Calculated properties

* water-induced Sc–O bond scission in aqueous Sc(OH)2(H2O)-OSc(OH)2(H2O) (a molecular model of Sc2O3), 3 further explicit waters, in pure water, hydrolysis: LC-ωPBE-D3(BJ)/SMD//B3LYP-D4 (remark: this method missed its lab check; includes the metal's uptake of water; the metal may hold too few waters; forms with a further bridge, which can be much lower, were left out) complexation free energy at 25 °C (reactant complex minus separated reactants) -43.3 kJ/mol, free energy change from the separate reactants to the Sc-O bond-breaking transition state at 25 °C -2.3 kJ/mol, Gibbs energy ΔG of the post-reactive complex relative to the reactants at infinite separation (25 °C) -25.9 kJ/mol
* gaseous Cr(PF3)3, name: tris(trifluorophosphine)chromium: ωB97M-V//ωB97X-D3(BJ) (remark: a ground state's spin is unsure) ground-state 2S + 1 value 5
* electron-impact ion-pair formation from gas-phase WH2F3 giving WHF3⁺ and H⁻: PBE0-D3(BJ)//ωB97X-D3(BJ) (remark: not checked against measurements) reaction threshold energy from thermochemistry at 0 K 10.13 eV
* 4H-carborundum, nitrogen in an interstitial position paired with nitrogen incorporated on the carbon sublattice, 4H polytype, charge +1, spin 1/2, on the quasi-cubic site of C, about Cs symmetry, nucleus: Si with 4 C at 1.80 to 1.88 Å, 1.8 Å from the atom with the most spin, mean of 2 alike: PBEsol on HSE06 geometries net spin within the atom's Voronoi cell 0.012 electrons
* TaCl5 on an initially clean (100) surface of TiN, coverage 0.86 per nm², intact: vdW-DF2 (remark: the same calculation in r2SCAN+rVV10 missed its lab check) electronic adsorption energy ΔE_ads, exothermic negative -3.41 eV
* GaN (gallium mononitride), palladium diffusing interstitially, path: the lowest for long-range travel within one plane, charge 0: DFT-PBEsol (remark: not checked against measurements) migration barrier 0.64 eV, migration volume (positive if pressure raises the barrier) -0.4 Å³, ∂Em/∂ε_biax in the (001) plane, tensile strain positive 64 meV/%, lower limit over orientations of the slope of hopping barrier versus tensile strain, uniaxial loading along [100] 9 meV/%, max. dE_m/dε over orientations (uniaxial stress ∥ [100], tensile ε > 0) 36 meV/%
* monolayer H-WTe2 on a polar monolayer of α-In2Se3, 2×2 on √3×√3 cells, rotated by 30°, the polar layer strained to fit, as the polar layer's dipole switches from away from H-WTe2 to toward it: rev-vdW-DF2 with spin-orbit coupling (remark: not checked against measurements; rough, as the gap is nearly or fully closed) change in the mean electrostatic potential at H-WTe2's atoms relative to the polar layer's 0.724 V
* aqueous cleavage of the Ge-Ge bond of Ge(GeH3)(OH)2-GeH3 (a cluster model of germanium) by water (helped by ethylenediamine), 3 further explicit waters, etchant at 1 mol/L, associative path: LC-ωPBE-D3(BJ)/SMD//B3LYP-D4 (remark: this method missed its lab check; the change with temperature is unreliable; ωB97M-V's barriers for Ge and SiGe are far above those from measured etch rates) log10 of the per-bond transition state theory rate in s⁻¹ at 80 °C in 1 M etchant -2.9
* gas-phase dissociation tBuCHO → CH3C(CH2)(CH3)CHO + H, parent molecule: 2,2-dimethylpropanal: CCSD(T)//ωB97X-D3(BJ) (remark: not checked against measurements) BDE at 0 K 4.31 eV
* vacuum-separated HfO2 (011) slab containing 5 cation layers and constructed from the monoclinic structure (space group P21/c), bare: r²SCAN+rVV10 (remark: not checked against measurements) magnitude of the in-plane relative cation–anion displacement in the middle of the slab 0.027 Å, magnitude of the out-of-plane cation–anion polar displacement at the film center 0.014 Å
* the gas-phase reaction SiCl3(CH2CH2CH3) + Si(O)(OSiH3)3 → SiCl3(CH2CHCH3) + Si(OH)(OSiH3)3, second reactant: a molecular model of a non-bridging oxygen, which is an Si-O radical; surface modeled: silica: transition-state theory with Eckart tunneling on PBE0-D3(BJ)//ωB97X-D3(BJ) (remark: not checked against measurements; a lower saddle may exist; overstated, as the saddle lies below the reactants) base-10 logarithm of the limiting high-pressure rate constant k∞ in cm³ molecule⁻¹ s⁻¹ at 100 °C -13.4, base-10 logarithm of the limiting high-pressure rate constant k∞ in cm³ molecule⁻¹ s⁻¹ at 200 °C -14.3, base-10 logarithm of the limiting high-pressure rate constant k∞ in cm³ molecule⁻¹ s⁻¹ at 300 °C -14.8, base-10 logarithm of the limiting high-pressure rate constant k∞ in cm³ molecule⁻¹ s⁻¹ at 400 °C -15.1
* HfO2:Te (Pca2₁, Te on 6.25% of cation sites), stress-free, one quasi-random Hf30Te2O64 cell, lowest unconstrained path found for polarization reversal in 32 formula units: DFT-PBEsol (remark: not checked against measurements) polarization reversal barrier 54.6 meV per formula unit
* amorphous InGaZnO4 of low density (4.75 g/cm³), Zn atom (with a share of the trapped electrons; neighbours O at 1.91 Å; nearest metal Zn at 2.35 Å; 4.54 Å from the defect) at an O vacancy holding one H (charge -1; as H on metal; the missing O was bonded to 1 In, 2 Ga and 1 Zn; nearest metals Ga at 1.9 Å, Ga at 2.2 Å, In at 2.3 Å, Ga at 2.9 Å and Zn at 3.0 Å): DFT-r2SCAN (remark: a learned potential made the glass; metals trap two of the electrons, and in HSE06 such forms are almost never as stable as charge +1) s-electron gain inside the atomic sphere vs. the same atom with no defect 0.21
* bare Ir(111), reaction BuSH → C4H9S* + H* (by C-H scission; BuSH = butanethiol), 1.02 nm² cell: optB88-vdW//r²SCAN+rVV10 (remark: r2SCAN+rVV10 missed its lab check on barriers) surface reaction barrier starting from the adsorbed state 0.90 eV, TS energy relative to separated reactants -0.78 eV
* hydroxylated anatase TiO2(001), with 4.7 terminal OH per nm², after replacing 0.8 OH per nm² by Br, reaction OH(surface) + HBr(g) → Br(surface) + H2O(g), 1.28 nm² cell: HSE06//r²SCAN+rVV10 (remark: not checked against measurements; a rebuilt layer, which a real surface needn't reach) cumulative average reaction energy up to this coverage, starting from zero -0.08 eV
* PtAl2 (Fm-3m), (311) surface, outer planes as cut: Al/Al/Pt/Al at depths of 0.0/0.9/1.3/1.8 Å: r²SCAN+rVV10//rev-vdW-DF2 (remark: not checked against measurements) electron work function 4.16 eV
* polar orthorhombic (Pca2_1) Hf0.5Zr0.5O2, Gd on 6.25% of cation sites, Ce on 3.12% of cation sites, compensating O vacancies on 1.56% of O sites, stress-free, one quasi-random Zr15Hf14Gd2CeO63 cell: DFT-r2SCAN mean static dielectric constant at fixed strain 24.6, ε11^S (static, a = long axis) 21.2, strain-clamped static dielectric constant εbb 26.0, ε33^S (static, polar axis c) 26.6
* gaseous HfCl2(NH2)2⁻, doublet, anion of: diamidodichlorohafnium: ωB97X-D3(BJ) ZPE 1.382 eV
* indium zinc oxide (amorphous, 5 In per 1 Zn), In atom (bonded to 6 O; 2.71 Å from the defect) at interstitial H (charge -1; as a hydroxyl; nearest metals In at 2.5 Å, In at 2.6 Å, In at 2.6 Å, In at 2.7 Å and In at 3.0 Å): HSE06 on r²SCAN geometries (remark: such values missed their lab check, which had only other elements; a learned potential made the glass; it may ionize in a larger cell; metals trap two of the electrons, and in HSE06 such forms are almost never as stable as charge +1; includes a lasting rearrangement of the glass) quadrupole coupling constant C_Q of ¹¹⁵In -336 MHz
* SiO2 (amorphous, 4.1 surface OH per nm²), Hf atom (in C12H14Hf; bonded to 10 C, and to 2 O of the surface) of the adsorbed product of the step O-H* + O-Hf(MeCp)2(OMe)* → (O)2Hf(MeCp)2* + MeOH (earlier: Hf(MeCp)2Me(OMe) binds at O-H and loses Me as CH4), coverage 0.69 per nm²: PBEsol ΔSCF on r²SCAN+rVV10 geometries (remark: its lab check passed, but had no case like this; one small patch, and a learned potential made the glass; the surface is metastable, as it has a lower form; its calibration, in a metal, may not carry over; the product may have lower forms; less sure for a transition metal in a compound) BE(Hf 4f7/2) relative to E_vac of the surface prior to adsorption (single-line experimental calibration) 21.66 eV
* NiSi2 (nickel disilicide) (Fm-3m), isolated [110] nanowire with a diameter of 1.34 nm, made, 41 atoms per repeat, as Ni14Si27, 300 K, current along the wire: PBEsol on rescaled r²SCAN geometries (remark: not checked against measurements) ballistic Landauer conductance at μ − EF = -0.2 eV 8.73 G₀, ballistic Landauer conductance at μ − EF = -0.1 eV 7.45 G₀, ballistic Landauer conductance at μ − EF = +0.1 eV 9.57 G₀, ballistic Landauer conductance at μ − EF = +0.2 eV 10.2 G₀
* amorphous Ga2O3, metal with the most spin at interstitial H (charge 0; with one electron trapped on metals): DFT-r2SCAN (remark: not checked against measurements; a learned potential made the glass; this method's Ga and In couplings were 30 to 70% too small in two measured radicals; the isotropic part lacks core polarization; such forms are almost never the stable ones; some sites may ionize in a larger cell) isotropic ⁶⁹Ga hyperfine coupling (mean over 4 sites where that is Ga) 2732 MHz, isotropic ⁶⁹Ga hyperfine coupling (lowest of 4 sites where that is Ga) 2390 MHz, isotropic ⁶⁹Ga hyperfine coupling (highest of 4 sites where that is Ga) 3252 MHz, scatter (1σ) of the isotropic ⁶⁹Ga hyperfine coupling (over 4 sites where that is Ga) 392 MHz
* Mo–F bond scission of MoF* to Mo* + F* over Mo(110): optB88-vdW//rev-vdW-DF2 (remark: this method puts whole depositions too far uphill) ΔEr (each adsorbed species calculated separately) 0.13 eV
* Cu2O(100) with 5.6 bridging OH per nm² (a model of copper's native oxide), trichloro(cyclopentadienyl)hafnium adsorbed, 1.43 nm² cell: transition-state theory on HSE06-D3(BJ)//r²SCAN+rVV10 (remark: not checked against measurements; includes a rearrangement of the surface) Arrhenius activation energy for molecular desorption (250 °C) 1.48 eV, lg(k_des/s⁻¹), molecular desorption, T = 150 °C 0.7, lg(k_des/s⁻¹), molecular desorption, T = 250 °C 4.1, lg(k_des/s⁻¹), molecular desorption, T = 350 °C 6.4, lg(k_des/s⁻¹), molecular desorption, T = 450 °C 8.0